- zinc blende BP, B-site La (LaB), +1 charge state, spin 1/2, La relaxed off-center: GGA-PBEsol (remark: rough, as its electronic state depends on the k-points; sensitive to a small gap between the defect's levels) k_stretch(La–P) for the P closest to La among those adjacent to it or to its initial site 11.7 eV/Å², La–P stretching force constant for the 2nd nearest P atom among the neighbors of La and of its initial site 10.3 eV/Å², radial force constant for the 3rd shortest La–P contact (counting P atoms neighbouring La or its unrelaxed site) 11.1 eV/Å², k_stretch(La–B) for the B closest to La among those adjacent to it or to its initial site 4.0 eV/Å², La–B stretching force constant for the 2nd nearest B atom among the neighbors of La and of its initial site 3.4 eV/Å², stretching constant k(La–P) for the 4th nearest P among atoms neighboring La or its starting site 7.6 eV/Å²